{"compound": "Cs2KGdF6", "space_group": "I4/m", "method": "r²SCAN", "theoretical smallest valence-to-conduction band separation at the same k-point [eV]": 6.54}
{"compound": "Zr₂CTe", "space_group": "R3m, rhombohedral", "method": "r²SCAN", "average volume of zirconium atoms by Bader partitioning [Å^3]": 14.0, "average volume of carbon atoms by Bader partitioning [Å^3]": 15.9, "average volume of tellurium atoms by Bader partitioning [Å^3]": 28.9}
{"compound": "Pd₆Mg₂BP", "space_group": "P1̄, triclinic", "method": "r²SCAN", "σ_abs/V for a small spherical nanoparticle in water at λ = 400–700 nm [μm²/μm³]": 18, "σ_abs/V for a small spherical nanoparticle in water at λ = 700–1350 nm [μm²/μm³]": 6.4}
{"compound": "Ga₃PdLaGe", "space_group": "I4mm, tetragonal", "method": "r²SCAN", "Ga 4s electron count per atom (filled states)": 1.1, "mean energy of the filled gallium 4s states measured from the Fermi level [eV]": -6.21, "Ga 4p electron count per atom (filled states)": 1.9, "mean energy of the filled gallium 4p states measured from the Fermi level [eV]": -3.36, "Ge 4s electron count per atom (filled states)": 1.3, "mean energy of the filled germanium 4s states measured from the Fermi level [eV]": -8.40}
{"compound": "Ti₄Cr₂Ba₂O₁₃", "space_group": "C2/m, monoclinic", "method": "r²SCAN+U", "B0 [GPa]": 142}
{"compound": "IrZrLi₄O₆", "space_group": "C2, monoclinic", "method": "r²SCAN shifted to the HSE06 gap", "theoretical energy difference ΔE (absorption onset minus band gap) [eV]": 0.14, "direct absorption onset at α = 10 μm⁻¹ [eV]": 2.53, "linear absorption coefficient (direct transitions, 589 nm) [per μm]": 4.5, "ideal solar conversion efficiency of a 0.5 micron thick PV cell without phonon-assisted absorption [%]": 20.8}
{"compound": "CrCo₂NaF₈", "space_group": "Cmmm, orthorhombic", "method": "r²SCAN+U shifted to the HSE06 gap", "direct absorption onset at α = 1 μm⁻¹ [eV]": 4.41, "theoretical energy difference ΔE (absorption onset minus band gap) [eV]": 0.30, "direct absorption onset at α = 10 μm⁻¹ [eV]": 6.44, "linear absorption coefficient (direct transitions, 589 nm) [per μm]": 0.00, "ideal solar conversion efficiency of a 0.5 micron thick PV cell without phonon-assisted absorption [%]": 0.0}
{"compound": "GaTaHf", "space_group": "Ima2, orthorhombic", "method": "r²SCAN", "mean imaginary dielectric constant ε₂ due to interband transitions at wavelengths of 800 to 2500 nm": 32}
{"compound": "C₂₄H₂₀Cl₂CuN₄O₄", "space_group": "P1̄, triclinic", "method": "r²SCAN+rVV10", "effective mass of electrons at an angle of 16° to the crystallographic c axis [m_e]": 11, "me* at 22° from a [m_e]": 14}
{"compound": "Al₃PtSr", "space_group": "Pnma, orthorhombic", "method": "r²SCAN", "cell volume per atom [Å³/atom]": 20.4}
{"compound": "Sr2Ga5Sn", "space_group": "Cmcm", "method": "r²SCAN", "Sn 5p electron count per atom (filled states)": 3.3, "mean energy of the filled tin 5p states measured from the Fermi level [eV]": -2.43}
{"compound": "CuCs₅O₂Se", "space_group": "P4/mmm, tetragonal", "method": "HSE06", "theoretical smallest valence-to-conduction band separation at the same k-point [eV]": 2.09, "theoretical band gap with SOC [eV]": 2.06}